DFT results

1. a shorted capacitor of polar (Pca21) ZrO2 (001) between Mo(110) electrodes, 8 cation planes thick, bcc Mo strained to fit the film, abrupt single-domain model, polarization counted from cubic fluorite, with 1/2 O added for each outermost cation at its top interface, polarized toward the top interface, planes counted from the interface that the polarization points away from: r2SCAN+rVV10 (remark: not checked against measurements) mean Bader charge per cation in cation plane 1 2.45 e, mean Bader charge per cation in cation plane 2 2.68 e, mean Bader charge per cation in cation plane 3 2.68 e, mean Bader charge per cation in cation plane 4 2.68 e, mean Bader charge per cation in cation plane 5 2.68 e, mean Bader charge per cation in cation plane 6 2.68 e
2. a shorted capacitor of tetragonal (P42/nmc) ZrO2 (100) between Ir(110) electrodes, 8 cation planes thick, clamped to the polar phase's lattice, pseudocubic indices, fourfold axis in the plane along the polar phase's long axis, fcc Ir strained to fit the film, abrupt single-domain model, planes counted from an interface, mean of both sides: r2SCAN+rVV10 (remark: not checked against measurements) mean Bader charge per cation in cation plane 1 2.53 e, mean Bader charge per cation in cation plane 2 2.68 e, mean Bader charge per cation in cation plane 3 2.68 e, mean Bader charge per cation in cation plane 4 2.68 e